crystal & space group & system & method & remark & result & experimental value \\
\hline
tetragonal As1 Fe2 Ti1 & I4/mmm & - & r2SCAN meta-GGA & - & incompressibility 175 GPa & - \\
monoclinic Au1 Cu1 Fe2 P2 & Cm & - & r2SCAN+rVV10 & - & volume per atom 12.4 A^3/atom & - \\
rhombohedral B3 Lu1 O9 Sr3 & R$\bar{3}$ & - & HSE06 hybrid DFT & - & computed direct band gap 6.39 eV; computed band gap with SOC 6.36 eV; mass density 4.93 g/cm³; energy relative to the most stable decomposition products -2 meV per atom & - \\
rhombohedral C3 Nb2 Ta1 & R3m & - & r2SCAN meta-GGA & - & computed E$_{gap}$ 0.00 eV & - \\
LiNdBe2F8 & P21 & (100) surface & r2SCAN meta-GGA & 4f levels left out & ionization potential 9.33 eV & - \\
orthorhombic Cu5 Fe4 In10 Mn1 O25 & Amm2 & - & r2SCAN+U & - & volume per atom 12.7 A^3/atom & - \\
KAl23O34 & Amm2 & - & HSE06 hybrid DFT & without LO-TO splitting & highest Γ-point phonon frequency 1066 cm-1 & - \\
tetragonal C1 Fe1 Ta1 & P4/mmm & - & r2SCAN meta-GGA & - & mass density 11.37 g/cm³; energy relative to the most stable decomposition products 245 meV per atom; cohesive energy of the solid 6.96 eV per atom; density of states at the Fermi energy 0.39 per eV per atom & - \\
tetragonal Al2 Cd1 Ge1 P4 & I$\bar{4}$ & - & r2SCAN meta-GGA & - & ΔE$_f$ -0.43 eV per atom & - \\
CdTlAs & R-3m & - & r2SCAN meta-GGA & - & mass density 7.77 g/cm³; energy relative to the most stable decomposition products -3 meV per atom; cohesive energy of the solid 2.14 eV per atom; density of states at the Fermi energy 0.11 per eV per atom & - \\
Fe3Ti2O8 & Cmc21 & - & r2SCAN+U & - & volume per atom 11.0 A^3/atom & - \\
rhombohedral Bi2 La3 Pt1 Sb1 & R3m & - & r2SCAN+D4 & - & ΔE$_f$ -1.28 eV per atom & - \\
orthorhombic Bi1 Ir1 S3 & Pnma & - & r2SCAN+rVV10 & - & ΔE$_f$ -0.49 eV per atom & - \\
tetragonal Fe2 Pd3 Si1 & P4/mmm & - & r2SCAN meta-GGA & - & mass density 9.22 g/cm³; energy relative to the most stable decomposition products 238 meV per atom; cohesive energy of the solid 4.55 eV per atom; density of states at the Fermi energy 0.63 per eV per atom & - \\
orthorhombic Fe2 O3 & Imma & transition: Curie & HSE06 fit to orders & - & mean-field Curie temperature from HSE06 energy mapping 1080 K; Curie-Weiss temperature from HSE06 energy mapping -1107 K; spin-wave bandwidth (HSE06, total-energy mapping) 151 meV; spin stiffness D (HSE06, fit to magnetic orderings) 810 meV Å² & Fe2 O3 (α, R-3c): Curie-Weiss temperature = -2940 K (from susceptibility well above the Néel temperature) \\
Zr2TaFe6 & R-3m & - & r2SCAN meta-GGA & - & volume per atom 14.5 A^3/atom & - \\
monoclinic Au1 O3 Zn2 & C2/m & - & r2SCAN meta-GGA & - & net magnetic moment μ 0.00 μ_B/atom & - \\
tetragonal Ge2 Mn2 Pm1 & I4/mmm & - & r2SCAN meta-GGA & 4f levels left out & computed E$_{gap}$ 0.00 eV & - \\
orthorhombic O6 V2 Zr1 & Pbca & - & r2SCAN+U & - & computed direct band gap 1.67 eV & - \\
Cs2IF & P4/nmm & (001) surface & r2SCAN meta-GGA & - & ionization potential 5.27 eV & - \\
rhombohedral Ca1 Li2 Ni1 S3 & R3m & - & HSE06 hybrid DFT & - & computed E$_{gap}$ 2.82 eV & - \\
orthorhombic Al1 B1 N2 & Cmc2$_1$ & - & r2SCAN meta-GGA & - & net magnetic moment μ 0.00 μ_B/atom & - \\
monoclinic ordered MnGe$_{0.5}$Si$_{0.5}$ & P2$_1$ & - & r2SCAN meta-GGA & - & mass density 6.92 g/cm³; energy relative to the most stable decomposition products 112 meV per atom; cohesive energy of the solid 3.92 eV per atom; density of states at the Fermi energy 0.35 per eV per atom & - \\
tetragonal Cs1 F3 Mn2 Te1 & I$\bar{4}$m2 & - & r2SCAN meta-GGA & - & energy of the lowest non-altermagnetic order relative to the lowest altermagnetic order -17.8 meV per magnetic atom & - \\
tetragonal ordered ZnTe$_{0.5}$S$_{0.5}$ & P4$_1$2$_1$2 & - & r2SCAN+rVV10 & - & net magnetic moment μ 0.00 μ_B/atom & - \\
AgBiF4 & I41/amd & - & r2SCAN meta-GGA & - & ΔE$_f$ -2.12 eV per atom & - \\
monoclinic Hf1 N1 Ti4(10$\bar{1}$) surface & C2/c & - & r2SCAN meta-GGA & - & γ$_{surf}$ 2.40 J/m² & - \\
TlCd5O(OH)6F5 & Pm & - & HSE06 hybrid DFT & - & computed E$_{gap}$ 2.42 eV & - \\
monoclinic Fe4 O9 W2 & Cc & - & r2SCAN+U & - & ΔE$_f$ -1.74 eV per atom & - \\
YFe3Si2 & P6/mmm & - & r2SCAN meta-GGA & - & incompressibility 138 GPa & - \\
rhombohedral Ca1 Cr6 Sn1 & R$\bar{3}$ & - & r2SCAN meta-GGA & - & mass density 5.43 g/cm³; energy relative to the most stable decomposition products 507 meV per atom; cohesive energy of the solid 2.96 eV per atom; density of states at the Fermi energy 0.53 per eV per atom & - \\
tetragonal Ca2 Ga1 N4 P1 & I$\bar{4}$ & - & r2SCAN meta-GGA & - & mass density 3.97 g/cm³; energy relative to the most stable decomposition products 86 meV per atom; cohesive energy of the solid 4.77 eV per atom & - \\